First-principles data

Formula; Symmetry; Method; Result
AlAsO3 (aluminium arsenite); P6322, hexagonal; HSE06; computed least direct gap 5.55 eV
scandium ruthenium silicide (Sc2RuSi2); C2/m, monoclinic; PBE; bulk modulus 122 GPa